Simulation summary

| formula | space group | theory | elastic constant C$_{15}$ [GPa] |
|---|---|---|---|
| Zn6GaAl12 | R-3 | DFT-r2SCAN | 0.8 |